Q: What does r²SCAN give for Ni(Co) (site 5 of 10) in Cu2Co5 [P3m1] (10% Ni substitution)?
A: The density of states within about 0.4 eV of the Fermi level is 0.619 states/eV per atom, the spin polarisation near the Fermi level is -55.78 %, the net spin moment of the cell is 16.61 μB and the largest spin moment on one atom is 1.900 μB.